Simulation summary

Task: estimate the DFT (PBEsol) result for W3MoTe8 in Pm (+1% biaxial strain in the (001) plane).
Answer: DOS near EF (about ±0.4 eV) 0.322 states/eV per atom

Task: estimate the DFT (PBEsol) result for InLiO in P4/mmm (remark: doubtful: the average over energy may be far from the value at the Fermi level itself, and can even change the other way).
Answer: DOS near EF (about ±0.4 eV) 0.186 states/eV per atom

Q: What does DFT-LDA give for trigonal Ge2Ni5Ru2Si2 in P3m1?
A: The DOS near EF (about ±0.4 eV) is 0.618 states/eV per atom.

Q: What does DFT (PBEsol) give for orthorhombic B4Fe?
A: The DOS near EF (about ±0.4 eV) is 0.357 states/eV per atom.

Q: What does PBE+D3(BJ) give for orthorhombic S8VW3 in Imm2?
A: The DOS near EF (about ±0.4 eV) is 0.237 states/eV per atom.

Q: What does DFT-LDA give for CaTi4S8 in R-3m (+2% uniaxial strain along [11-20])?
A: The DOS near EF (about ±0.4 eV) is 0.480 states/eV per atom.

Task: estimate the DFT (r2SCAN) result for Ni2Ge in Pnma (+6.75% shear strain between [010] and [001]) (remark: doubtful: the average over energy may be far from the value at the Fermi level itself, and can even change the other way).
Answer: DOS near EF (about ±0.4 eV) 0.450 states/eV per atom

Task: estimate the PBEsol+D3(BJ) result for trigonal Al4As4BiIn2P in P3m1.
Answer: DOS near EF (about ±0.4 eV) 0.152 states/eV per atom

Q: What does DFT (r2SCAN) give for TiAlO3 in R3c?
A: The DOS near EF (about ±0.4 eV) is 0.480 states/eV per atom, the near-EF spin polarization is 99.87 % and the highest spin magnetic moment among all atomic sites is 0.902 Bohr magnetons.

Task: estimate the DFT (PBEsol) result for orthorhombic Al12NbTaTi2 in Pmmm (uniaxial [100] strain of +2%, laterally clamped).
Answer: DOS near EF (about ±0.4 eV) 0.321 states/eV per atom, total energy per atom referenced to zero strain 4.292 meV atom⁻¹ and longitudinal stress in uniaxial tension (+) or compression (−) 4.434 GPa

Q: What does r2SCAN+rVV10 give for hexagonal As3B2Sb in P-6m2 ((0001) biaxial strain, ε = +2%)?
A: The DOS near EF (about ±0.4 eV) is 0.126 states/eV per atom.

Q: What does rev-vdW-DF2 give for orthorhombic MoO6Te in Pmn2_1 (-1.5% biaxial (010) strain at constant perpendicular cell length) (remark: doubtful)?
A: The DOS near EF (about ±0.4 eV) is 0.159 states/eV per atom.

Task: estimate the DFT (PBEsol) result for monoclinic N7Ti4Zr3 in C2/m (+1.6% uniaxial strain parallel to [001]).
Answer: DOS near EF (about ±0.4 eV) 0.405 states/eV per atom, total energy per atom referenced to zero strain 3.710 meV atom⁻¹ and longitudinal stress in uniaxial tension (+) or compression (−) 6.949 GPa

Task: estimate the DFT (r2SCAN) result for trigonal Al2Co8NbTi in P3m1 (remark: doubtful).
Answer: DOS near EF (about ±0.4 eV) 0.924 states/eV per atom, near-EF spin polarization -41.72 % and highest spin magnetic moment among all atomic sites 1.646 Bohr magnetons

Task: estimate the revPBE result for trigonal Ni7PtSi4 in P-3m1 (P = 5 GPa).
Answer: DOS near EF (about ±0.4 eV) 0.484 states/eV per atom

Task: estimate the DFT (PBEsol) result for VSiC2 in P3m1.
Answer: DOS near EF (about ±0.4 eV) 0.433 states/eV per atom, near-EF spin polarization 14.59 % and highest spin magnetic moment among all atomic sites 0.506 Bohr magnetons

Q: What does r2SCAN+rVV10 give for tetragonal Hf2O9RuSr3 in P4/mmm (at the lattice parameters of Sr3Ti2RuO9)?
A: The DOS near EF (about ±0.4 eV) is 0.115 states/eV per atom, the near-EF spin polarization is -71.11 % and the highest spin magnetic moment among all atomic sites is 1.450 Bohr magnetons.

Q: What does DFT-LDA give for orthorhombic AuInO in Cmme?
A: The DOS near EF (about ±0.4 eV) is 0.145 states/eV per atom.

Q: What does DFT (PBE) give for CdCoO2 in P-4m2 (+0.5% uniaxial strain along [110]) (remark: doubtful)?
A: The DOS near EF (about ±0.4 eV) is 0.336 states/eV per atom.

Task: estimate the DFT (PBE) result for tetragonal O7Pb3PtZr in I4mm (remark: doubtful).
Answer: DOS near EF (about ±0.4 eV) 0.128 states/eV per atom

Q: What does RPBE give for monoclinic Au4Cu3PdSn4 in C2/m?
A: The DOS near EF (about ±0.4 eV) is 0.335 states/eV per atom.

Q: What does PBE+D3(BJ) give for 4Hb-Se2Ta (-3.6% biaxial (0001) strain at constant perpendicular cell length)?
A: The DOS near EF (about ±0.4 eV) is 0.488 states/eV per atom, the total energy per atom referenced to zero strain is 36.79 meV atom⁻¹ and the average in-plane stress (tensile positive) is -8.497 GPa.

Task: estimate the DFT (PBE) result for cubic AlMo4S8 in F-43m ((001) biaxial strain, ε = +1.5%) (remark: doubtful: the average over energy may be far from the value at the Fermi level itself, and can even change the other way).
Answer: DOS near EF (about ±0.4 eV) 0.372 states/eV per atom

Q: What does DFT (PBE) give for La2Ni4Zn3Ge3 in P6/mmm (+1.2% biaxial strain in the (0001) plane)?
A: The DOS near EF (about ±0.4 eV) is 0.561 states/eV per atom.